{"formula": "interstitial O at the coincidence interface of Al-terminated θ-CuAl2(001) with two sheets of graphene", "case": "one solute atom in 1.08 nm², cells matched 3:20 at the surfaces, in-plane twist 15°, graphene strains 3.5% and -0.4%", "xc": "r2SCAN+rVV10", "remark": "not checked against measurements; an idealized interface, with no sites tried inside the graphene", "segregation energy of the most favorable segregation site, with respect to an interstitial site in bulk CuAl2 (negative for binding) [eV]": -0.52}
{"formula": "interstitial fluorine at the (112)/[1-10] symmetric tilt boundary in θ-phase CuAl2", "case": "1 solute atom per 0.83 nm²", "xc": "DFT-PBEsol", "remark": "not checked against measurements", "segregation energy of the most favorable segregation site, with respect to an interstitial site in bulk CuAl2 (negative for binding) [eV]": -0.27}
{"formula": "interstitial F at the coincidence interface of Al-terminated θ-CuAl2(001) with O-terminated α-quartz SiO2(0001)", "case": "area per solute 1.08 nm², supercell with 3:5 surface cells, rotation angle 15°, in-plane strains in SiO2 of 3.5% and -0.4%", "xc": "DFT-PBEsol", "remark": "not checked against measurements; an idealized interface, with no sites tried inside the SiO2; the partner has distorted", "segregation energy of the most favorable segregation site, with respect to an interstitial site in bulk CuAl2 (negative for binding) [eV]": -1.78}
{"formula": "interstitial B at the metastable form of the coincidence interface of Al-terminated θ-CuAl2(001) with Ta-terminated WC-type TaN(0001)", "case": "area per solute 1.08 nm², supercell with 3:15 surface cells, rotation angle 15°, in-plane strains in TaN of 0.1% and -3.7%", "xc": "RPBE", "remark": "not checked against measurements; an idealized interface, with no sites tried inside the TaN; the clean interface may be only metastable", "segregation energy of the most favorable segregation site, with respect to an interstitial site in bulk CuAl2 (negative for binding) [eV]": -1.10}